Simulation summary

With DFT-r2SCAN, we obtain for Na3Y3PtO8 (sodium yttrium platinum oxide) (No. 166) a conduction-band effective mass of 0.91 m_e.

With DFT-r2SCAN, we obtain for Tutton salt Tl2Mg(SO4)2·6H2O a conduction-band effective mass of 1.00 m_e.

Calculations on Rb4AsH (C2/c) with r2SCAN+rVV10 yield a conduction-band effective mass of 0.74 m_e.

With r2SCAN+rVV10, we obtain for C2H6ClNO4S2 (No. 14) a conduction-band effective mass of 2.20 m_e.

With r2SCAN+U, we obtain for FeInF5 (Immm) a conduction-band effective mass of 0.52 m_e.

Calculations on KTlHgS2 (potassium thallium mercury sulfide) (No. 13) with r2SCAN+rVV10 yield a conduction-band effective mass of 0.47 m_e.

Calculations on Cs2Tl3InBr6 (C2/m) with r2SCAN+rVV10 yield a conduction-band effective mass of 0.51 m_e.

With r2SCAN+U, we obtain for CsCdMoF6 (cesium cadmium molybdenum fluoride) (No. 74) a conduction-band effective mass of 0.60 m_e.